First-principles data

When a neutral K-site vacancy (14-fold site) in rhombohedral K3Au3As2 (R-3m, No. 166) (32-atom cell, from the pure elements) is calculated with PBEsol+D3(BJ) (remark: doubtful: it includes the strain energy of another functional's geometry), the formation enthalpy is 2.43 eV.

When the neutral Sb self-interstitial in monoclinic Ga4AsSb3 (Cm, No. 8) (32-atom cell, from the pure elements) is calculated with DFT-LDA (remark: doubtful: it includes the strain energy of another functional's geometry), the formation enthalpy is 2.50 eV.